formula, symmetry, case, functional, result
Ag2HgSnTe2Se2, Fmm2, "(010) surface, ending in half a plane of Ag2Te2 over HgSnSe2", r2SCAN+rVV10, displacement of surface tellurium atoms away from the middle of the slab 0.27 Å; displacement of surface silver atoms away from the middle of the slab -1.11 Å
rubidium fluoroborate (RbBF4), #62, -, DFT-r2SCAN, calculated lowest direct bandgap 8.98 eV